DFT results

We ran r²SCAN-L on a two-dimensional structure of RhNi3Se8 (space group P-3m1) (2 layers) and found that its calculated E_gap is 0.00 eV.
When the (110) surface of Y4ScAu5 (space group P4/mmm) (9.9 Å film) is calculated with HISS, the calculated E_gap is 0.00 eV.